| Formula | Space group | Case | Method | Remark | Result |
|---|---|---|---|---|---|
| AlY₃O₆ | Cmc2₁ | holes | r2SCAN + SOC | - | Seebeck coefficient at 600 K (doping 1e+18 per cm³) 720 μV/K; Seebeck coefficient at 600 K (doping 1e+19 per cm³) 522 μV/K; Seebeck coefficient at 600 K (doping 1e+20 per cm³) 324 μV/K; Seebeck coefficient at 600 K (doping 1e+21 per cm³) 130 μV/K |
| cubic Cu₃B₇O₁₃Br | - | - | r2SCAN meta-GGA | - | mean phonon frequency (Cu) 181 cm-1; mean phonon frequency (B) 849 cm-1; mean phonon frequency (O) 617 cm-1; mean phonon frequency (Br) 92 cm-1 |
| BaSiTeO₆ | P312 | - | r2SCAN meta-GGA | signs depend on the cell's orientation | electrons' part of the Pockels coefficient (r22) 1.07 pm/V; electrons' part of the Pockels coefficient (r41) 0.00 pm/V |
| Sr4Bi6O19 | I23 | - | r2SCAN meta-GGA | - | largest shear thickness coupling k2 6.2 %; largest clamped film e31f 0.59 C/m²; largest harvesting figure 2.8 GPa |